* wurtzite GaN (P63mc), P on Ga's site, charge +2, C3v symmetry, local vibrational mode: the highest of 5, 2-fold degenerate: RPBE at r2SCAN's lattice harmonic wavenumber 797 cm^-1
* methylated amorphous SiO2 (a model of SiOCH), with 2.8 Si-CH3 and 1.4 OH per nm², reaction O-H* + Mo(NMe2)4 → O-Mo(NMe2)3* + HNMe2 (Mo(NMe2)4 = tetrakis(dimethylamido)molybdenum), 1.45 nm² cell: optB88-vdW//r2SCAN+rVV10 (remark: r2SCAN+rVV10 missed its lab check on barriers; one patch of a glass that a learned potential made; the slab may have a lower form) barrier height measured from the adsorbed state 0.10 eV, transition-state energy relative to the separated reactants -1.05 eV
* Al(CH3CH(CH2)CH3)2* + TiCl4* → Al(CH3CH(CH2)CH3)2Cl* + TiCl3* on the Al-terminated γ-TiAl(110) surface: r2SCAN+rVV10//rev-vdW-DF2 (remark: the same calculation in rev-vdW-DF2 missed its lab check; the energy of spin polarization is rev-vdW-DF2's; the program warned about an electronic state; a lower minimum lies just before the saddle; the slab's lower magnetic state isn't used) E_TS − E_IS, with the reactants adsorbed separately as the initial state 0.52 eV
* bare Mo(110), reaction [C6H17N2Si]* + Mo(C6H6)2 → [C6H17N2Si]Mo(C6H6)* + C6H6 at a full inhibitor layer of bis(dimethylamino)dimethylsilane (bound by SiMe2(NMe2)2 → SiC6H17N2* + ½ H2; 2.0 per nm²), 1.54 nm² cell, gas at 10 Pa: transition-state theory on optB88-vdW//r2SCAN+rVV10 (remark: not checked against measurements; a spectator ligand has slipped on or left its metal; from a constrained structure, not a true saddle; with estimated vibrations) log10[k(250 °C)/s⁻¹] for the adsorbed precursor state reacting -10.3
* diamond cubic silicon (Fd-3m), substitutional Co atom, net magnetization 2 μB (q = -1), 3 μB (q = -2): HISS (remark: such barriers missed their lab check, and real ones can be far lower) electron capture barrier E_b (classical, CCD, initial charge state q = -1) 0.15 eV, Marcus barrier for electron capture in charge state -1 0.14 eV, ΔE_b for h⁺ capture (Marcus), initial charge state -2 1.94 eV
* amorphous HfO2 with 6.7 OH/nm², reaction O-H* + Ru(EtCp)(NC4H4) → O-Ru(NC4H4)* + EtCpH (Ru(EtCp)(NC4H4) = (ethylcyclopentadienyl)(pyrrolyl)ruthenium), surface cell area 1.19 nm²: r2SCAN+rVV10 (remark: one patch of a glass that a learned potential made) length of the new Ru-O bond in the product 2.14 Å
* clean Cu(111), reaction RuO4 → RuO3* + O* at a full inhibitor layer of hexafluoroacetylacetone (enol) (bound by Hhfac → C5HO2F6* + ½ H2; 2.7 per nm²), surface cell area 1.48 nm²: optB88-vdW//r2SCAN+rVV10 (remark: not checked against measurements; the inhibitors move aside, over an unknown barrier) energy of the adsorbed products relative to the separated reactants -1.77 eV
* the reaction RuCl4* → RuCl3* + Cl* on Ru(0001): harmonic transition-state theory on rev-vdW-DF2 (remark: this method missed its lab check on barriers; it probably has a faster way to split; further bonds break past the saddle) log10 of the rate constant of the forward reaction in s⁻¹ at 200 °C 10.5, log10 of the rate constant of the forward reaction in s⁻¹ at 300 °C 11.0, log10 of the rate constant of the forward reaction in s⁻¹ at 400 °C 11.3, log10 of the backward rate constant in site⁻¹ s⁻¹ at 300 °C and unit coverages 9.2, log10 of the probability of reaction per surface impingement from the gas at 300 °C 0.0
* non-crystalline In2O3, In atom (bonded to 5 O at 2.06 to 2.25 Å), quenched structure 3, no defects: r²SCAN (remark: such values missed their lab check, which had only other elements; a learned potential made the glass) ¹¹⁵In C_Q 299 MHz, η (EFG) 0.80
* gallium oxide (C2/m), β-Ga2O3 type, a > c > b, monoclinic angle 104°, [101] tension, other stress components relaxed: r²SCAN Young's modulus E in the linear elastic regime 151 GPa
* wurtzite AlN with Sc on an Al site and O on an N site, paired, at the 180° domain wall on (11-20), armchair polarity inversion boundary, defect pair with q = +1 at (0.333, 0.667, 0) and (-0.333, 0.333, 0) in nonpolar parent coordinates, areal pair density 1/(107 Å²): r2SCAN on r2SCAN+rVV10 geometries (remark: not checked against measurements; uncorrected for its images' field, which can attract the wall) E_bind (defect–wall, positive when attractive) 0.143 eV, magnitude of the defect energy difference between the two domains 0.000 eV
* gas-phase reaction CH3CH(CH3)NCCH2 → CH3CHCH3 + CH2CN: r2SCAN+rVV10//PBE0-D3(BJ) (remark: not checked against measurements) molar enthalpy of reaction at 298 K 202.3 kJ/mol
* CH3CH2C(O)CCHCHCH* + O* → CH3CH2C(O)CCHCHC* + OH* step on the (0001) surface of Co: harmonic transition-state theory on r2SCAN+rVV10//rev-vdW-DF2 (remark: the same calculation in rev-vdW-DF2 missed its lab check on barriers; its magnetic state may differ from rev-vdW-DF2's) log10 of the backward rate constant in site⁻¹ s⁻¹ at 300 °C and unit coverages 5.4
* P42/nmc HfO2 with 75 cation% Zr layered plane by plane into adjacent cation planes normal to the polar phase's c-axis, fully relaxed Zr24Hf8O64 supercell: LDA shortest pseudocubic lattice parameter 5.024 Å, second-longest pseudocubic lattice parameter 5.025 Å, longest cell edge in the pseudocubic setting 5.109 Å
* an isolated pair of neutral In and Sn atoms, lowest electronic state found, relative to the separate atoms: scalar-relativistic ωB97M-V (remark: not checked against measurements) interatomic potential at 0.35 Å 9170.7 eV, interatomic potential at 0.4 Å 6367.6 eV, interatomic potential at 0.45 Å 4627.2 eV, interatomic potential at 0.5 Å 3449.0 eV, interatomic potential at 0.6 Å 1962.9 eV, interatomic potential at 0.7 Å 1136.0 eV
* RhI2(ads) → RhI(ads) + I(ads) on the Rh(111) surface: harmonic transition-state theory on RPBE//rev-vdW-DF2 (remark: the saddle has no imaginary mode on a rigid slab) log10 of the rate constant of the forward reaction in s⁻¹ at 200 °C 9.1, log10 of the rate constant of the forward reaction in s⁻¹ at 300 °C 9.7, log10 of the rate constant of the forward reaction in s⁻¹ at 400 °C 10.1, log10 of the backward rate constant in site⁻¹ s⁻¹ at 300 °C and unit coverages 11.7
* reaction ZrCl4* + H* → ZrCl3* + HCl* on Si-terminated ZrSi2(021) (axes c < a < b): rev-vdW-DF2 (remark: this method missed its lab check; the saddle is mainly another motion than the bond's breaking) E_TS − E_IS, with the reactants adsorbed separately as the initial state 1.51 eV
* diffusion of the Si vacancy along the coincidence interface of B20 CoSi(001) with Ti-terminated TiN(111), 6:15 lattice match, 0° rotation, strains of 1.5% and -2.4% in TiN: PBEsol (remark: the same calculation in r2SCAN missed its lab check; an idealized interface; not relaxed in its magnetic state; the interface was relaxed in a higher electronic state) migration activation energy E_a,m parallel to [100] 1.56 eV, migration activation energy E_a,m parallel to [010] 1.79 eV, lowest-direction migration energy relative to bulk 0.52 eV, migration barrier in the easiest direction minus the bulk's, plus the segregation energy -0.53 eV
* two-atom system of uncharged Ti and Nb in free space, for the lowest state found, signed by the polarity of the niobium end: scalar-relativistic r2SCAN electric dipole moment μ(r = 2 Å) -0.20 D
* a-SiCN:H with 39 at.% H (modeled as Si36N22C28H54), reaction Si-C + HBr → Si-Br + H-C of one molecule with one Si-C bond, pristine host without the molecule, one typical scissile bond (1.87 Å), target Si bearing 1 N and 3 C, leaving-group C attached to 2 H and 2 Si at 105°, 113° and 117° to the scissile bond: r2SCAN+rVV10 (remark: the glass is a bond-switching model) Bader charge on Si at the site of attack 2.86 e, Bader charge of the leaving carbon -1.46 e
* gaseous Ni(PMe3), name: (trimethylphosphine)nickel: CCSD(T)//ωB97X-D3(BJ) (remark: not checked against measurements; a large triples correction; a ground state's spin is unsure) vertical IE 6.01 eV, IP_ad 5.92 eV, electron affinity (adiabatic, anion in loosely held pieces) -0.28 eV
* bare (111) surface of Cu2O, ordered monolayer of the carboxylic acid C7H5F9O2 (R-COOH → RCOO* + H*, R = 1H,1H,2H,2H-perfluorohexyl, H* on a surface anion), molecules packed at 1.61 per nm², 1 to a cell: rev-vdW-DF2 (remark: this kind of calculation missed its lab check; such changes were mostly too negative; a non-stoichiometric surface may be more stable; includes a rearrangement of the surface) change in work function after coating, taken as the vacuum-level step with band bending neglected -0.57 eV
* a free-standing (11-20) film of 4 cation layers cut from α (corundum, R-3c) Al2O3, indexed on a 4.8 × 4.8 × 13.0 Å cell, bare: one-shot HSE06 on r2SCAN+rVV10 orbitals and geometries (remark: not checked against measurements) γ_surf (mean of both faces) 2.12 J/m², energy relative to the bulk α (corundum, R-3c) phase 588.7 meV per cation
* amorphous indium gallium zinc oxide with an atomic ratio of In:Ga:Zn = 1:1:2, O atom (neighbours Ga at 1.85 Å (which has 4 O), In at 2.08 Å (5 O), In at 2.19 Å (4 O); 3.57 Å from the defect) at an O vacancy (charge 0; the missing O was bonded to 1 In, 1 Ga and 2 Zn; nearest metals Zn at 1.6 Å, In at 1.9 Å, Zn at 2.3 Å, Ga at 2.5 Å and Zn at 3.2 Å), 1 eV smearing, energy calibration from the experimental ZnO peak position: r2SCAN with half a core hole (remark: not checked against measurements; a learned potential made the glass; it may ionize in a larger cell; includes a lasting rearrangement of the glass) σ_peak (O K-edge absorption, 1st of 3 peaks) 1.13 Mb, oxygen K-edge photoabsorption cross section at peak 2 of 3 1.15 Mb, σ_abs at the 3rd of 3 O K-edge peaks 0.42 Mb